According to r2SCAN with HSE06 band edges, molybdenum substituting for carbon (Mo(C)) in 3C-SiC [F-43m] (in the growth that favours it most, with chemical potentials relative to the elements of -0.31 eV for Mo and -0.04 eV for C) (remark: not converged with the cell's size; not checked against measurements) has a defect formation energy ΔH_D,q (q = +2, E_F = E_V) of 5.34 eV, a defect formation energy ΔH_D,q (q = +1, E_F = E_V) of 6.68 eV, a defect formation energy ΔH_D,q (q = 0, E_F = E_V) of 8.59 eV, a defect formation energy ΔH_D,q (q = -1, E_F = E_V) of 11.31 eV and a defect formation energy at mid-gap of 7.57 eV.

At the HSE level, Ru on Ga's site in zinc-blende GaAs [F-43m] (with the pure elements as reservoirs) (remark: not converged with the cell's size; a hybrid suits this metal reservoir poorly; not checked against measurements) shows a defect formation energy ΔH_D,q (q = -1, E_F = E_V) of 3.35 eV.

At the r2SCAN with HSE06 band edges level, N on O's site in monoclinic ZrO2 [P21/c] (on the 4e site with 3 Zr + 1 O neighbours at a mean 2.21 Å, in the growth that favours it most, with chemical potentials relative to the elements of -1.03 eV for N and -4.17 eV for O) (remark: an unsure finite-size correction; not checked against measurements) shows a defect formation energy ΔH_D,q (q = +5, E_F = E_V) of -4.30 eV and a defect formation energy ΔH_D,q (q = +4, E_F = E_V) of -3.86 eV.

At the r2SCAN with HSE06 band edges level, lanthanum substituting for copper (La(Cu)) in cuprite Cu2O (in the growth that favours it most, with chemical potentials relative to the elements of -6.88 eV for La and 0 eV for Cu) (remark: not converged with the cell's size; not checked against measurements) shows a defect formation energy ΔH_D,q (q = +2, E_F = E_V) of 1.44 eV and a defect formation energy at mid-gap of 3.47 eV.

According to r2SCAN with HSE06 band edges, interstitial Cu in alpha-AlF3 [R-3c] (in the growth that favours it most, with chemical potentials relative to the elements of 0 eV for Cu) (remark: a lower state may be missing; not checked against measurements) has a defect formation energy ΔH_D,q (q = +1, E_F = E_V) of -2.98 eV, a defect formation energy ΔH_D,q (q = 0, E_F = E_V) of 5.94 eV, a defect formation energy ΔH_D,q (q = -1, E_F = E_V) of 15.13 eV and a defect formation energy at mid-gap of 2.28 eV.

According to r2SCAN+rVV10 with HSE06 band edges + a hydrogenic model with r2SCAN's band mass, interstitial As in zinc-blende InSb [F-43m] (in the growth that favours it most, with chemical potentials relative to the elements of -0.32 eV for As) (remark: an unsure finite-size correction; a lower state may be missing; not checked against measurements) has a defect formation energy ΔH_D,q (q = 0, E_F = E_V) of 2.44 eV.

According to r2SCAN+rVV10 with HSE06 band edges, ruthenium substituting for aluminum (Ru(Al)) in AlSb (aluminum antimonide) (in the growth that favours it most, with chemical potentials relative to the elements of -1.3 eV for Ru and -0.48 eV for Al) (remark: not checked against measurements) has a defect formation energy ΔH_D,q (q = +1, E_F = E_V) of 2.77 eV, a defect formation energy ΔH_D,q (q = 0, E_F = E_V) of 3.46 eV, a defect formation energy ΔH_D,q (q = -1, E_F = E_V) of 4.73 eV, a defect formation energy ΔH_D,q (q = -2, E_F = E_V) of 6.08 eV, a defect formation energy ΔH_D,q (q = -3, E_F = E_V) of 8.37 eV and a defect formation energy at mid-gap of 3.46 eV.

According to HSE, fluorine substituting for phosphorus (F(P)) in InP (indium phosphide) (with the pure elements as reservoirs) (remark: not checked against measurements) has a defect formation energy ΔH_D,q (q = 0, E_F = E_V) of -1.28 eV.

At the r2SCAN+rVV10 with HSE06 band edges level, niobium substituting for germanium (Nb(Ge)) in alpha-GeTe (in the growth that favours it most, with chemical potentials relative to the elements of -1.75 eV for Nb and 0 eV for Ge) (remark: the defect may not keep this charge in a larger cell; not checked against measurements) shows a defect formation energy ΔH_D,q (q = +3, E_F = E_V) of 1.80 eV and a defect formation energy ΔH_D,q (q = -1, E_F = E_V) of 3.04 eV.

At the r2SCAN with HSE06 band edges level, Rh on Al's site in α-Al2O3 [R-3c] (in the growth that favours it most, with chemical potentials relative to the elements of 0 eV for Rh and -5.93 eV for Al) (remark: not checked against measurements) shows a defect formation energy ΔH_D,q (q = +2, E_F = E_V) of -2.08 eV, a defect formation energy ΔH_D,q (q = +1, E_F = E_V) of -1.24 eV, a defect formation energy ΔH_D,q (q = 0, E_F = E_V) of 0.71 eV, a defect formation energy ΔH_D,q (q = -1, E_F = E_V) of 6.29 eV, a defect formation energy ΔH_D,q (q = -2, E_F = E_V) of 12.62 eV and a defect formation energy at mid-gap of 0.71 eV.

At the r2SCAN with HSE06 band edges level, a boron interstitial (B(i)) in ordered Ge0.25Si0.75 [P-4m2] (an ordered alloy, in the growth that favours it most, with chemical potentials relative to the elements of -0.06 eV for B) (remark: a lower state may be missing; not checked against measurements) shows a defect formation energy ΔH_D,q (q = 0, E_F = E_V) of 4.07 eV, a defect formation energy ΔH_D,q (q = -1, E_F = E_V) of 4.79 eV and a defect formation energy ΔH_D,q (q = -2, E_F = E_V) of 6.21 eV.

According to r2SCAN+rVV10 with HSE06 band edges, chromium substituting for aluminum (Cr(Al)) in ordered In0.75Al0.25As [P-43m] (an ordered alloy, in the growth that favours it most, with chemical potentials relative to the elements of -0.08 eV for Cr and -0.49 eV for Al) (remark: the defect may not keep this charge in a larger cell; not checked against measurements) has a defect formation energy ΔH_D,q (q = +2, E_F = E_V) of 1.65 eV.